1. Li$_2$IrPd in R-3m: DFT (r2SCAN) net magnetic moment μ 0.00 μB/atom
2. Sr2Ca3Ge3 in I4cm: DFT (r2SCAN) spin polarization of the current (negative for minority spin) 0.0 %, smallest principal plasma frequency 0.45 eV, maximum plasma frequency over all directions 0.48 eV, electron mean free path–resistivity product λρ_0 521.6 10⁻¹⁶ Ω m², minimum ρλ over the transport axes 495.7 10⁻¹⁶ Ω m², resistivity scaling figure of merit ρ$_0$ × λ (worst axis) 535.5 10⁻¹⁶ Ω m²
3. MgCl$_2$ in P-31m: DFT (LDA) TDDFT absorption depth at 30.4 nm 347.2 nm, TDDFT absorption depth at 58.4 nm 12.0 nm, TDDFT reflectance at 30.4 nm 0.27 %, TDDFT reflectance at 58.4 nm 9.8 %, absorption length ratio L$_{abs}$(30.4 nm)/L$_{abs}$(58.4 nm) 28.8
4. Nd$_4$Cu$_3$As$_8$ in P-42m: DFT (r2SCAN) ΔE$_f$ -0.97 eV atom⁻¹